First-principles data

We ran PET-OMat-S (machine-learned potential) on Co₂GaSn₃ (Fmm2) (remark: doubtful: the cell and its end members may not have kept one structure) and found that its excess enthalpy over a mechanical mixture of I4/mcm CoSn₂ and I4/mcm CoGa₂ is 35.68 meV atom⁻¹.

When CoGaSn (Ima2) is calculated with PET-OMat-S (machine-learned potential) (remark: doubtful: the cell and its end members may not have kept one structure), the excess enthalpy over a mechanical mixture of I4/mcm CoSn₂ and I4/mcm CoGa₂ is 61.25 meV atom⁻¹.